DFT results

crystal	case	functional	remark	result
SiO$_2$ (amorphous, 4.1 surface OH per nm²)	F atom (in a molecule with no bond to the surface; bonded to C; one of 6 alike) of intact adsorbed hexafluoroacetylacetone (enol), coverage 0.69 per nm²	HSE06 ΔSCF on r²SCAN+rVV10 geometries	its lab check passed, but had no case like this; one small patch, and a learned potential made the glass; the surface is metastable, as it has a lower form	F 1s core-level binding energy (CLBE, from the surface's pre-adsorption vacuum level, aligned to one measured peak) 693.98 eV
bare RuAl (110) substrate	F atom (bonded to Al and Ru of the surface) of reacted SF4 (split into FS (on Ru), F (on Al) and 2 × F (on Al and Ru)), coverage 1.00 per nm²	PBEsol ΔSCF on r²SCAN+rVV10 geometries	its lab check passed, but had no case like this; other products may be lower	E$_B$(F 1s) (E$_F$ = 0, calibrated to one experimental line) 684.23 eV
clean C54 TiSi$_2$(001) surface	F atom (bonded to C; one of 3 alike) of intact adsorbed CF3COOH, coverage 0.64 per nm²	r²SCAN ΔSCF on r²SCAN+rVV10 geometries	its lab check passed, but had no case like this; the thin slab distorts; the surface is metastable, as it has a lower form	E$_B$(F 1s) (E$_F$ = 0, calibrated to one experimental line) 688.57 eV
amorphous Si$_3$N$_4$ with NH$_2$ and NH surface densities of 4.3 and 4.3 nm⁻², respectively	F atom (in C4F5; bonded to C; F-C 1.31 Å; one of 2 alike) of reacted hexafluorobutadiene (split into C4F5 (on N) and F (on Si)), coverage 0.86 per nm²	r²SCAN ΔSCF on r²SCAN+rVV10 geometries	its lab check passed, but had no case like this; one small patch, and a learned potential made the glass; the surface is metastable, as it has a lower form; other products may be lower	F 1s core-level binding energy (CLBE, from the surface's pre-adsorption vacuum level, aligned to one measured peak) 692.52 eV
bare Ge(100) slab with p(2×2) dimer buckling	F atom (in F2N; bonded to N; one of 2 alike) of reacted NF3 (split into F2N (on Ge) and F (on Ge)), coverage 0.78 per nm²	PBEsol ΔSCF on r²SCAN+rVV10 geometries	other products may be lower; less sure, as electrons probably drifted into a level that the hole pulls down	F 1s core-level binding energy (CLBE, from the surface's pre-adsorption vacuum level, aligned to one measured peak) 690.31 eV
HfO$_2$ (amorphous, 6.7 surface OH per nm²)	F atom (bonded to Si, and to Hf of the surface) of intact adsorbed SiF4, coverage 0.84 per nm²	r²SCAN ΔSCF on r²SCAN+rVV10 geometries	its lab check passed, but had no case like this; one small patch, and a learned potential made the glass	F 1s core-level binding energy (CLBE, from the surface's pre-adsorption vacuum level, aligned to one measured peak) 690.21 eV
clean α-Al$_2$O$_3$(0001)	F atom (in F4W; bonded to W, and to Al of the surface) of reacted WF6 (split into F4W (on Al and O) and 2 × F (on Al)), coverage 0.73 per nm²	r²SCAN ΔSCF on r²SCAN+rVV10 geometries	its lab check passed, but had no case like this; other products may be lower	F 1s core-level binding energy (CLBE, from the surface's pre-adsorption vacuum level, aligned to one measured peak) 691.40 eV
clean (110) surface of molybdenum	F atom (bonded to 3 Mo of the surface; one of 3 alike) of reacted ClF3 (split into Cl (on Mo) and 3 × F (on Mo)), coverage 0.89 per nm²	PBEsol ΔSCF on r²SCAN+rVV10 geometries	its lab check passed, but had no case like this; other products may be lower	E$_B$(F 1s) (E$_F$ = 0, calibrated to one experimental line) 684.72 eV
clean CoSi$_2$(111) surface with Si–Co–Si trilayer termination	F atom (in C4F5; bonded to C; one of 5 alike) of reacted hexafluorobutadiene (split into C4F5 (on Co and Si) and F (on Si)), coverage 0.91 per nm²	RPBE ΔSCF on r²SCAN+rVV10 geometries	its lab check passed, but had no case like this; other products may be lower	E$_B$(F 1s) (E$_F$ = 0, calibrated to one experimental line) 685.30 eV
clean NiSi(010) (Pnma setting, b the shortest axis)	F atom (in F5W; bonded to W, and to Si of the surface) of reacted WF6 (split into F5W (on Si) and F (on Si)), coverage 0.89 per nm²	PBEsol ΔSCF on r²SCAN+rVV10 geometries	its lab check passed, but had no case like this; the thin slab distorts; the surface is metastable, as it has a lower form; other products may be lower	E$_B$(F 1s) (E$_F$ = 0, calibrated to one experimental line) 686.09 eV
clean (110) surface of tungsten	F atom (bonded to Mo, and to 2 W of the surface) of intact adsorbed MoF6, coverage 0.88 per nm²	r²SCAN ΔSCF on r²SCAN+rVV10 geometries	its lab check passed, but had no case like this; partly dissociated, with a bond stretched by over 18%; at best metastable, as a reacted form is lower	E$_B$(F 1s) (E$_F$ = 0, calibrated to one experimental line) 684.81 eV
F-terminated Si(100)-(2×1) (one F per dimer atom)	surface F atom (bonded to Si of the adsorbate; 0.5 Å above the adsorbate-free surface's top heavy atom) beside reacted SiHMe3 (split into C3H9FSi (with F from the slab, with no bond to the surface) and H (on Si)), coverage 0.85 per nm²	r²SCAN ΔSCF on r²SCAN+rVV10 geometries	its lab check passed, but had no case like this; other products may be lower	F 1s core-level binding energy (CLBE, from the surface's pre-adsorption vacuum level, aligned to one measured peak) 691.64 eV
AlN(0001) with 0.75 F per top-layer Al atom	surface F atom (bonded to Al; level with the adsorbate-free surface's top heavy atom; one of 3 alike) beside intact adsorbed HfCl4, coverage 1.00 per nm²	r²SCAN ΔSCF on r²SCAN+rVV10 geometries	its lab check passed, but had no case like this; the slab has an unscreened polarization field; the slab's own field lowers the top's lines by roughly 0.55 eV against the substrate's; a bond of the surface opens	F 1s core-level binding energy (CLBE, from the surface's pre-adsorption vacuum level, aligned to one measured peak) 690.16 eV
pristine surface of amorphous InGaZnO$_4$	F atom (bonded to Si) of intact adsorbed SiF4, coverage 0.86 per nm²	r²SCAN ΔSCF on r²SCAN+rVV10 geometries	its lab check passed, but had no case like this; one small patch, and a learned potential made the glass	F 1s core-level binding energy (CLBE, from the surface's pre-adsorption vacuum level, aligned to one measured peak) 690.95 eV
gaseous chlorine monofluoride (ClF)	F atom (bonded to Cl), isolated molecule	HSE06 ΔSCF on r²SCAN+rVV10 geometries	-	binding energy E$_b$ of the fluorine 1s level with respect to the vacuum level on a scale anchored to one measured peak 694.35 eV; F 1s core-electron binding energy shift (ΔCEBE) relative to F bound to H in an isolated HF molecule 0.04 eV
gaseous hexafluorobutadiene (C4F6)	F atom (bonded to C; F-C 1.31 Å; one of 4 alike), isolated molecule	RPBE ΔSCF on r²SCAN+rVV10 geometries	-	binding energy E$_b$ of the fluorine 1s level with respect to the vacuum level on a scale anchored to one measured peak 694.55 eV; F 1s core-electron binding energy shift (ΔCEBE) relative to F bound to H in an isolated HF molecule 0.24 eV
gaseous iodine pentafluoride (IF5)	F atom (bonded to I; F-I 1.83 Å), isolated molecule	r²SCAN ΔSCF on r²SCAN+rVV10 geometries	-	binding energy E$_b$ of the fluorine 1s level with respect to the vacuum level on a scale anchored to one measured peak 693.90 eV; F 1s core-electron binding energy shift (ΔCEBE) relative to F bound to H in an isolated HF molecule -0.41 eV; F 1s BE shift, initial-state part (reference: F bonded to H in gas-phase HF) 1.69 eV; final-state contribution to the F 1s core-level shift relative to F bonded to H in gas-phase HF -2.10 eV
TiN(111), with a full layer of O in the places of the next N, and H on one O in three	F atom (bonded to Ti of the surface; one of 2 alike) of reacted F2 (split into 2 × F (on Ti)), coverage 1.08 per nm²	RPBE ΔSCF on r²SCAN+rVV10 geometries	its lab check passed, but had no case like this; an idealized termination; other products may be lower	E$_B$(F 1s) (E$_F$ = 0, calibrated to one experimental line) 684.66 eV
clean (111) surface of iridium	F atom (bonded to S; F-S 1.67 Å; one of 2 alike) of intact adsorbed SF4, coverage 0.98 per nm²	r²SCAN ΔSCF on r²SCAN+rVV10 geometries	its lab check passed, but had no case like this; at best metastable, as a reacted form is lower	E$_B$(F 1s) (E$_F$ = 0, calibrated to one experimental line) 684.75 eV
clean (0001) surface of ruthenium	F atom (bonded to C; one of 3 alike) of intact adsorbed CF3COOH, coverage 0.99 per nm²	r²SCAN ΔSCF on r²SCAN+rVV10 geometries	its lab check passed, but had no case like this	E$_B$(F 1s) (E$_F$ = 0, calibrated to one experimental line) 687.08 eV
clean (111) surface of aluminum	F atom (bonded to Al of the surface) of adsorbed atomic F, coverage 0.91 per nm²	PBEsol ΔSCF on r²SCAN+rVV10 geometries	its lab check passed, but had no case like this	E$_B$(F 1s) (E$_F$ = 0, calibrated to one experimental line) 683.94 eV
bare MgO (100) substrate	F atom (bonded to Mg of the surface; accepting an H bond from O) of reacted HF (split into F (on Mg) and H (on O)), coverage 0.71 per nm²	r²SCAN ΔSCF on r²SCAN+rVV10 geometries	its lab check passed, but had no case like this; other products may be lower	F 1s core-level binding energy (CLBE, from the surface's pre-adsorption vacuum level, aligned to one measured peak) 687.92 eV
gaseous fluorodimethylaluminium (AlMe2F)	F atom (bonded to Al), isolated molecule	r²SCAN ΔSCF on r²SCAN+rVV10 geometries	its lab check passed, but lacked some of these elements	binding energy E$_b$ of the fluorine 1s level with respect to the vacuum level on a scale anchored to one measured peak 691.35 eV; F 1s core-electron binding energy shift (ΔCEBE) relative to F bound to H in an isolated HF molecule -2.96 eV; F 1s BE shift, initial-state part (reference: F bonded to H in gas-phase HF) -1.40 eV; final-state contribution to the F 1s core-level shift relative to F bonded to H in gas-phase HF -1.56 eV
adsorbate-free cubic-phase TaN(100) with structural distortion	F atom (bonded to Ta of the surface; one of 4 alike) of reacted SF6 (split into F2S (on Ta) and 4 × F (on Ta)), coverage 0.65 per nm²	RPBE ΔSCF on r²SCAN+rVV10 geometries	its lab check passed, but had no case like this; the thin slab distorts; the surface is metastable, as it has a lower form; the slab is probably too thin, so it may be 0.4 eV off; other products may be lower	E$_B$(F 1s) (E$_F$ = 0, calibrated to one experimental line) 684.17 eV
clean ($\bar{1}$11) face of ZrO$_2$ in the monoclinic phase	F atom (bonded to C; one of 5 alike) of intact adsorbed hexafluoroacetylacetone (enol), coverage 0.75 per nm²	r²SCAN ΔSCF on r²SCAN+rVV10 geometries	its lab check passed, but had no case like this; at best metastable, as a reacted form is lower	F 1s core-level binding energy (CLBE, from the surface's pre-adsorption vacuum level, aligned to one measured peak) 693.12 eV
bare NiAl (110) substrate	F atom (bonded to Mo, and to Al of the surface; F-Mo 2.21 Å, F-surface Al 1.78 Å; one of 2 alike) of intact adsorbed MoF6, coverage 1.08 per nm²	PBEsol ΔSCF on r²SCAN+rVV10 geometries	its lab check passed, but had no case like this; partly dissociated, with a bond stretched by over 18%	E$_B$(F 1s) (E$_F$ = 0, calibrated to one experimental line) 684.66 eV
gaseous silicon tetrafluoride (SiF4)	F atom (bonded to Si; one of 4 alike), isolated molecule	r²SCAN ΔSCF on r²SCAN+rVV10 geometries	-	binding energy E$_b$ of the fluorine 1s level with respect to the vacuum level on a scale anchored to one measured peak 694.57 eV; F 1s core-electron binding energy shift (ΔCEBE) relative to F bound to H in an isolated HF molecule 0.26 eV; F 1s BE shift, initial-state part (reference: F bonded to H in gas-phase HF) 1.17 eV; final-state contribution to the F 1s core-level shift relative to F bonded to H in gas-phase HF -0.91 eV
clean (0001) surface of cobalt	F atom (bonded to Mo; F-Mo 1.83 Å; one of 2 alike) of intact adsorbed MoF6, coverage 1.19 per nm²	RPBE ΔSCF on r²SCAN+rVV10 geometries	its lab check passed, but had no case like this; at best metastable, as a reacted form is lower; a charge-transfer final state, so the main line may lie higher	E$_B$(F 1s) (E$_F$ = 0, calibrated to one experimental line) 683.73 eV